First-principles data

Q: What does B2GP-PLYP-D3(BJ)//ωB97X-D3(BJ) give for the electron-induced cleavage of a free SO2(OH) molecule into neutral SO2, the OH⁺ fragment ion and 2 outgoing electrons (remark: not checked against measurements)?
A: The 0 K thermochemical threshold energy is 14.01 eV.